DFT results

Formula & Symmetry & System & Theory & Remark & E$_{surf}$ [J/m²] & experimental value \\
\hline
Ga2AlP2As & Cm & (010) surface, 7.8 Å film & PET-MAD-S 1.6 (machine-learned potential) & - & 0.8 & - \\
wurtzite ZnO & P63mc & (10-10) surface, 8.4 Å film & LDA & - & 1.4 & - \\
CeNi$_{2}$SiGe(100) & No. 107 & 8.2 Å thick film & PBE & - & 1.5 & - \\
WMo$_{2}$(100) & No. 69 & 4.7 Å thick film & PBEsol & - & 4.0 & - \\
LaPd2Sb2 & P4/nmm & (100) surface, 9.3 Å film & AM05 & doubtful: it includes the strain energy of another functional's geometry & 0.9 & - \\
Hg$_{2}$ZnS$_{2}$Se(11-20) & No. 156 & 6.2 Å thick film & PBE & - & 0.2 & - \\
ZrVC2 & P4/mmm & (110) surface, 8.9 Å film & PBEsol & - & 1.2 & - \\
2H-aluminum phosphide(11-20) & - & 9.7 Å thick film & PBE+D3 & doubtful: it includes the strain energy of another functional's geometry & 1.0 & - \\
Cu3Al & Pmmn & (100) surface, 4.2 Å film & PBE & - & 1.3 & - \\
BeZn$_{2}$S$_{3}$(11-20) & No. 156 & 7.3 Å thick film & LAK & doubtful: it includes the strain energy of another functional's geometry & 0.5 & - \\
MnP-type PdGe & Pnma & (010) surface, 3.6 Å film & r²SCAN & doubtful: it includes the strain energy of another functional's geometry & 1.0 & - \\
Ta2TiC3 & Immm & (001) surface, 4.7 Å film & PBEsol & - & 4.2 & - \\
LiPN2 & I-42d & (110) surface, 6.4 Å film & PBE & - & 1.8 & - \\
Rh2O3(II)-type indium oxide(010) & - & 5.5 Å thick film & MACE-MPA-0 (machine-learned potential) & - & 1.2 & - \\
MnPd$_{2}$Li(110) & No. 225 & 8.5 Å thick film & PBEsol & - & 1.5 & - \\
fcc aluminum(111) & - & 14.0 Å thick film & PBEsol & - & 1.0 & Al (Fm-3m): mean surface energy = 0.98 J/m² (solid-vapor surface) \\
SrZn$_{2}$Si$_{2}$(010) & No. 44 & 6.6 Å thick film & MACE-MPA-0 (machine-learned potential) & - & 0.6 & - \\
Ga$_{5}$AsSb$_{4}$(100) & No. 44 & 8.7 Å thick film & WC & doubtful: it includes the strain energy of another functional's geometry & 0.6 & - \\
Li$_{3}$In(110) & No. 225 & 4.7 Å thick film & MACE-MPA-0 (machine-learned potential) & - & 0.5 & - \\
β-quartz beryllium fluoride(10-11) & - & 13.3 Å thick film & r²SCAN & - & 0.7 & - \\
FeTeS(100) & No. 31 & 7.2 Å thick film & LAK & doubtful: it includes the strain energy of another functional's geometry & 0.9 & - \\
HfPdSi(001) & No. 62 & 15.0 Å thick film & r²SCAN & - & 2.5 & - \\
ScInGa2O6 & P-3m1 & (10-10) surface, 5.7 Å film & PBEsol & - & 0.9 & - \\
ScInN$_{2}$(11-20) & No. 166 & 6.6 Å thick film & PET-MAD-S 1.6 (machine-learned potential) & - & 2.2 & - \\